Calculated properties

formula; symmetry; case; theory; remark; substitutional energy [eV]
Sc3ZrO6; P21/m, No. 11; As-on-O substitution (site 2 of 6), substituted fraction x = 1/24; PBEsol; -; 7.48
Ga2Al4N5As; Cm, No. 8; C-on-N substitution (site 2 of 5), substituted fraction x = 1/10; LDA; doubtful: it includes the strain energy of another functional's geometry; 2.80
β-PdCu; -; Ir-on-Cu substitution, substituted fraction x = 1/16; r²SCAN; -; 1.39
Ge4Si3; Imm2, No. 44; P-on-Si substitution (site 6 of 6), substituted fraction x = 1/12; PET-OMat-S (machine-learned potential); -; 0.27
MgCd6Te7; Cm, No. 8; Zn-on-Cd substitution (site 3 of 3), substituted fraction x = 1/12; PBEsol+D3(BJ); doubtful: it includes the strain energy of another functional's geometry; 0.07
Nb14VSn; P4/mmm, No. 123; Mo-on-Nb substitution (site 3 of 5), substituted fraction x = 1/28; r²SCAN; -; -0.10
4H-SiC; -; As-on-Si substitution (site 2 of 2), substituted fraction x = 1/16; PBEsol; -; 3.47
Rb2LiAlH6; Fm-3m, No. 225; Ba-on-Rb substitution, substituted fraction x = 1/8; BLYP+D3; doubtful: it includes the strain energy of another functional's geometry; -0.35